Calculated properties

* gas-phase ion-pair formation e⁻ + ZnEt(NMe2) → ZnEt⁻ + NMe2⁺ (rearranged) + e⁻: PBE0-D3(BJ)//ωB97X-D3(BJ) (remark: not checked against measurements) E$_{th}$ (thermochemical, 0 K) 7.93 eV
* formation of Rh(CH$_{3}$C(O)CHC(CH$_{2}$)O)(acac)* and OH* from Rh(acac)2* and O* on Rh(100), acac: acetylacetonate: harmonic transition-state theory on RPBE//rev-vdW-DF2 common logarithm of the rate constant of the forward reaction in s⁻¹ per site, at 200 °C and unit coverages 5.3, common logarithm of the rate constant of the forward reaction in s⁻¹ per site, at 300 °C and unit coverages 6.4, common logarithm of the rate constant of the forward reaction in s⁻¹ per site, at 400 °C and unit coverages 7.2, base-10 logarithm of the per-site reverse rate constant in s⁻¹ at 300 °C and unit coverages 2.1
* COOH adsorbate on Ru(0001) with a preadsorbed Me-amd density of 3.1 nm⁻², 1.59 nm² cell, Me-amd: N,N'-dimethylacetamidinate: optB88-vdW//rev-vdW-DF2 (remark: the same calculation in rev-vdW-DF2 missed its lab check on clean surfaces; the clean surface's cell may differ in width) coverage-induced change in adsorption energy from the clean surface (positive if weaker) 0.16 eV
* HfZrO4 [Pc], Al on Hf's site next to F on O's site, polar orthorhombic phase, Hf and Zr in alternate (001) planes, charge +1, spin 1/2, on the O site with 2 Hf and 1 Zr at a mean 2.11 Å, about C1 symmetry, nucleus: Al with 5 O at 1.84 to 1.96 Å, part of the defect, 1.96 Å from the atom with the most spin: PBEsol on HSE06 geometries (remark: a lower, rearranged state exists) net unpaired spin inside the atomic Voronoi polyhedron -0.007 electrons
* EtSH adsorbed on hydroxylated monoclinic ZrO2(001), with 7.5 bridging OH per nm², coverage 0.93 per nm², intact: r2SCAN+rVV10 distortion energy of the surface on adsorption 0.14 eV, adsorbate contribution to the deformation energy 0.02 eV, interaction energy of the deformed adsorbate and surface -1.05 eV, E$_{c}$^nl contribution to E$_{ads}$ -0.33 eV
* CH$_{2}$CH$_{2}$I adsorbed on Cl-precovered Ir(111) with 7.8 Cl atoms per nm², 1.03 nm² cell: RPBE//rev-vdW-DF2 (remark: the same calculation in rev-vdW-DF2 missed its lab check on clean surfaces; the search may have missed a lower arrangement of the layer) formation energy taking CH$_{4}$(g), HI(g) and H$_{2}$(g) as reference states 3.49 eV, coverage-induced change in adsorption energy from the clean surface (positive if weaker) 1.70 eV
* GaN, $\mathrm{v_{N}}$–$\mathrm{As_{N}}$ complex, net spin 1 μB at charge 0 and 0 μB at charge -1: HISS (remark: such values missed their lab check) 0 K emission peak width (FWHM) for capture of a VBM hole by the -1 charge state 0.40 eV
* hydroxylated hexagonal La$_{2}$O$_{3}$(0001) (10.0 OH/nm²), Si atom (in Cl3Si; bonded to 3 Cl, and to O of the surface) of reacted SiCl4 (split into Cl3Si (on O) and Cl (on La)), coverage 0.83 per nm²: r2SCAN ΔSCF on r2SCAN+rVV10 geometries (remark: its lab check passed, but had no case like this; one of several forms of this termination; the surface is metastable, as it has a lower form; other products may be lower; a little less sure, as it converged slowly) BE(Si 2p3/2) relative to E$_{vac}$ of the surface prior to adsorption (single-line experimental calibration) 106.72 eV
* Nb$_{2}$N [P$\bar{3}$1m, No. 162], $\mathrm{Y_{Nb}}$: r2SCAN q$_{Bader}$(Y) 1.48 e, atomic magnetic moment of yttrium 0 Bohr magnetons, relaxation volume 6.8 Å³, d$_{min}$(Y-N) 2.27 Å
* zinc-blende ZnS [F$\bar{4}$3m, No. 216], $\mathrm{O_{S}}$, with the pure elements as reservoirs: rev-vdW-DF2 with HSE06 band edges (remark: not checked against measurements) formation energy for E$_{F}$ in the middle of the band gap -0.85 eV, most stable charge state with the Fermi level at midgap 0.00 e
* hydroxylated monoclinic HfO2(-111), with 2.3 terminal OH and 2.3 bridging OH per nm², band of the rock of CH2 bonded to two C (mixed with the rock of CH3 bonded to C; one mode per cell) at the reacting site after the step O-H* + Ru(EtCp)(dmpd) → O-Ru(EtCp)* + Hdmpd (dmpd = 2,4-dimethylpentadienyl), 1.3 nm² cell: r2SCAN+rVV10 (remark: such values missed their lab check in r2SCAN+rVV10; the product may have lower forms) harmonic vibrational frequency 790 1/cm, harmonic wavenumber after deuteration (H → D) 614 1/cm
* In-Zn-O in the amorphous phase (In:Zn at. ratio 1:3), O atom (bonded to 1 In and 3 Zn at 1.87 to 2.23 Å), defect-free, quenched sample 7: r2SCAN with semicore states (remark: such values missed their lab check; a learned potential made the glass; the sign means little, as η is near 1) ¹⁷O quadrupole coupling constant (C_Q) -2.70 MHz
* Hf$_{0.5}$Zr$_{0.5}$O$_{2}$ (monoclinic, P21/c) with an Se anion-site fraction of 1.56%, stress-free, one quasi-random Hf16Zr16O63Se cell: r2SCAN average clamped static dielectric constant 19.9, smallest principal value of ε$_{r}$^S (static) 16.3, intermediate principal static dielectric constant at constant strain 20.7, maximum principal value of the clamped static dielectric tensor (constant strain) 22.6
* luzonite Ga$_{0.75}$Al$_{0.25}$As [P$\bar{4}$3m, No. 215], $\mathrm{Cr_{Al}}$, an ordered alloy: DD-RSH-CAM (remark: this method missed its lab check on levels) emission linewidth at 300 K for electron capture by the 0 charge state 0.23 eV
* B1-phase Zn$_{0.67}$Mg$_{0.33}$O with La occupying 12.5% of the cation sites and 6.25% of the cation sites vacant for charge compensation, stress-free, one quasi-random Zn23Mg16La6O48 cell: HSE06 on r2SCAN+rVV10 geometries (remark: this method missed its lab check) computed band-gap energy (counting any defect levels) 3.73 eV
* the reaction SiH3N(CH3)2* → SiH2N(CH3)2* + H* on Ni-terminated δ-Ni2Si(100) (axes b < a < c) precovered with 5.7 CO per nm², 1.05 nm² cell: harmonic transition-state theory on optB88-vdW//rev-vdW-DF2 (remark: the same calculation in rev-vdW-DF2 missed its lab check on clean surfaces' barriers; the layer rearranges into a higher form than its reference, and a lower one may exist; may be too fast, as any rise to the separated fragments isn't counted) log10(reaction probability per collision from the gas) at 300 °C, site blocking by the layer ignored 0.0
* a bilayer of PtSSe (Se-Pt-S from the bottom) on SnS2 in AbC BaC stacking, sites lettered from the bottom, anions in capitals, strained to a common lattice: rev-vdW-DF2 (remark: not checked against measurements; sensitive to the choice of valence shells) stacking energy ΔE$_{stack}$ relative to the AbC AcB registry 13.17 meV per unit cell, van der Waals gap (distance between facing atomic planes) 3.006 Å
* Y [P6$_{3}$/mmc, No. 194], (10$\bar{1}$1) face, 16.7 Å slab, relaxed in the 1×1 cell, cut between atomic planes 2.32 Å apart, for the outermost Y atom: r2SCAN (remark: a lower, probably false magnetic state was set aside) out-of-plane displacement Δz from the bulk site (positive outward) -0.15 Å, displacement parallel to the surface from the ideal bulk site 0.01 Å, minimum Y-Y distance 3.408 Å
* Ga-Zn-O in the amorphous phase (Ga:Zn at. ratio 5:1), O atom (bonded to 2 Ga and 1 Zn; 3.71 Å from the defect) at an O vacancy (charge 0; the missing O was bonded to 3 Ga; nearest metals Ga at 1.5 Å, Ga at 1.6 Å, Ga at 2.2 Å, Ga at 3.1 Å and Zn at 3.5 Å): LAK on r2SCAN geometries (remark: such values missed their lab check; a learned potential made the glass; the sign means little, as η is near 1) ¹⁷O quadrupole coupling constant (C_Q) -4.88 MHz
* silanol-terminated SiO$_{2}$ (α-cristobalite, (101) face) with 4.9 single ≡Si–OH sites per nm², C atom (in C2H6GaO3; bonded to 3 H and Ga) of the adsorbed product of the step O-GaMe2* + O3 → O-GaMe(OOOMe)* (earlier: GaMe3 binds at O-H and loses Me as CH4), coverage 0.61 per nm²: HSE06 ΔSCF on r2SCAN+rVV10 geometries (remark: its lab check passed, but had no case like this; the product may have lower forms) BE(C 1s) relative to E$_{vac}$ of the surface prior to adsorption (single-line experimental calibration) 289.85 eV
* the reaction Mo(PF3)6* → Mo(PF3)5* + PF3* on Si-terminated Mo5Si3(110): rev-vdW-DF2 (remark: this method puts whole depositions too far uphill) energy of reaction with all species adsorbed separately -0.85 eV
* the reaction SiH3N(CH3)2* → SiH2N(CH3)2* + H* on Co/Si-terminated CoSi(100) precovered with 3.4 CO per nm², 1.17 nm² cell: harmonic transition-state theory on RPBE//rev-vdW-DF2 (remark: may be too fast, as any rise to the separated fragments isn't counted) log10(reaction probability per collision from the gas) at 300 °C, site blocking by the layer ignored -0.1
* zircon-type HfSiO$_{4}$, $\mathrm{La_{Hf}}$–$\mathrm{La_{Hf}}$ complex, charge -1, spin 1/2, about C2h symmetry, nucleus: Hf with 8 O at 2.07 to 2.33 Å, 4.51 Å from the atom with the most spin, mean of 2 alike: r2SCAN on HSE06 geometries net unpaired spin inside the atomic Voronoi polyhedron -0.003 electrons
* bare C54-phase TiSi$_{2}$(001), C atom (in C6H18N3Ti; bonded to 3 H and N; 2.9 Å above the adsorbate-free surface's top heavy atom) of reacted TiCp(NMe2)3 (split into C6H18N3Ti (on Si and Ti) and C5H5 (on Ti)), coverage 0.64 per nm²: r2SCAN ΔSCF on r2SCAN+rVV10 geometries (remark: its lab check passed, but had no case like this; the thin slab distorts; the surface is metastable, as it has a lower form; other products may be lower) C 1s BE (vs. E$_{F}$, one-point calibration to experiment) 286.05 eV